Simulation summary

Formula  Symmetry  Case  Method  Ionization potential (IP) [eV]
LiScTe4(001)  P2_1/c, No. 14  13.9 Å thin film  DFT-PBEsol  4.92
CdZnCl4  C2/m  sheet, 1 layer  RPBE+D3  7.76
vacancy-ordered double perovskite Rb2TiCl6(111)  -  11.8 Å thin film  DFT (LDA)  6.91
In6Ga2Se5S3  -  sheet  DFT-PBE  6.02